Calculated properties

LDA predicts that Ni3Fe3Cu2 (Cmmm) has a DOS near EF (about ±0.2 eV) of 0.878 states/eV per atom, a spin polarisation in the vicinity of the Fermi level of -54.07 % and a largest local spin magnetic moment μ_spin of 2.664 μB.

HSE06+BSE gives GaNbO4 (P2/c) an exciton binding energy (lowest direct state) of 0.641 eV, an E_opt (first bright exciton) of 4.210 eV and a n(589 nm) with excitonic effects of 2.314.

M05 gives Cd2 N3 Ta1 (C2/m) a calculated band gap of 2.76 eV.

r2SCAN gives Lu1 Po1 (R-3m) a heat of formation of -0.84 eV atom⁻¹.

PET-OMat-S (machine-learned potential) gives Pb1 Rh2 Sn3 (Fmm2) (remark: without LO-TO splitting) a highest optical phonon frequency at Γ of 206 cm^-1.

PBEsol+SOC gives Al2 Mn1 V1 (P4/mmm) a DOS near EF (about ±0.2 eV) of 0.716 states/eV per atom, a largest local spin magnetic moment μ_spin of 2.255 μB and a maximum absolute m_orb over all atomic sites of 0.024 μB.

LAK gives Cd1 F1 Ge1 K1 O3 (P-6m2) a conduction-band effective mass of 0.33 m0.

rVV10 predicts that C12H24N2S2 (P-1) (at 1.5 GPa) has a hole effective mass (harmonic mean over directions) of 7.138 m0.

SevenNet-0 (machine-learned potential) predicts that Cd1 Ge2 O4 Zn1 (Cmmm) has a volume of 12.9 Å³ per atom.

MACE-MPA-0 (machine-learned potential) predicts that Au2 C1 Ca4 N1 Rh2 (I4/mmm) (remark: without LO-TO splitting) has a highest optical phonon frequency at Γ of 786 cm^-1.

r2SCAN predicts that Ru1 Se4 (C2/m) has a volume of 21.7 Å³ per atom.

LDA predicts that C7H11NO5 (P-1) has a calculated band gap of 2.67 eV.

r2SCAN predicts that Bi1 O4 Sb1 (Cmc21) has a transverse elastic wave velocity in the polycrystal of 2.418 km s⁻¹ and a Debye temperature (elastic) of 340.1 K.

r²SCAN-L gives Al1 Ta5 (Cmmm) (+2.25% uniaxial strain along [010], other dimensions held) a DOS near EF (about ±0.2 eV) of 1.014 states/eV per atom.

PET-MAD-S 1.6 (machine-learned potential) predicts that SrPbSn2O6 (I-42m) (+1.5% biaxial strain in the (100) plane) has a volume of 13.6 Å³ per atom.

PET-OMat-S (machine-learned potential) predicts that tetragonal BaCoS2 (P4/nmm) has a heat of formation of -1.14 eV atom⁻¹.

r2SCAN gives Al6 Ca1 Sc1 (P4/mmm) a heat of formation of -0.31 eV atom⁻¹.

PET-OMat-S+D3(BJ) (machine-learned potential) predicts that S1 Se1 Sn1 (Pbcm) has a total energy with respect to the Ima2 configuration with 71% unlike-atom pairs of -4.282 meV atom⁻¹.

MACE-MPA-0 (machine-learned potential) predicts that Cd3Hg2Se2Te3 (Cm) has a G_VRH of 12.92 GPa, an isotropic Young's modulus in the Voigt–Reuss–Hill (VRH) scheme of 34.55 GPa, a Hill-averaged Poisson ratio of 0.337, a longitudinal wave speed cL in a polycrystal of 2.919 km s⁻¹, a transverse elastic wave velocity in the polycrystal of 1.447 km s⁻¹ and a Debye temperature (elastic) of 148.6 K.

PBEsol gives Ge2 Mo1 Nb2 Si4 (C2) (at 6 GPa) a DOS near EF (about ±0.2 eV) of 0.347 states/eV per atom.

PBEsol+SOC predicts that Hf1 S4 V1 (I-4) (spins ferromagnetic) has a largest local spin magnetic moment μ_spin of 0.868 μB and a maximum absolute m_orb over all atomic sites of 0.037 μB.

HSE06 predicts that V6AgSe8 (R-3) has a heat of formation of -0.72 eV atom⁻¹.

HSE06 gives As2 O1 S1 Ta2 (P-1) a calculated band gap of 0.00 eV.

r²SCAN+rVV10 gives C42 F28 (P-1) a volume of 11.7 Å³ per atom.